Formula & Space group & System & Method & ΔE vs. the undeformed cell [meV atom⁻¹] & Uniaxial stress (+ tensile, − compressive) [GPa] \\
\hline
cubic GdRh$_3$B & Pm$\bar{3}$m & uniaxial strain ε = -1.2% along [001] & MACE-MPA-0 (machine-learned potential) & 1.559 & -2.779 \\